| Compound | Space group | Theory | net spin moment [μB per atom] |
|---|---|---|---|
| Co3Pa | Pm-3m, No. 221 | OFR2 | 0.35 |
| P4N4F8 | P2_1/c, No. 14 | r²SCAN+rVV10 | 0.00 |
| NiNb | Cmcm, No. 63 | DFT (r2SCAN) | 0.00 |
| CaPd3Si2 | C2/m | DFT (r2SCAN) | 0.00 |
| Pb2Na2Ge2O7 | P-3, No. 147 | DFT (r2SCAN) | 0.00 |
| tetragonal MnRh2Sb | - | DFT (r2SCAN) | 1.12 |
| W8Sn5O22 | P6_3/m, No. 176 | r²SCAN+U | 0.00 |
| NaKS2O7 | P-1, No. 2 | r²SCAN+rVV10 | 0.00 |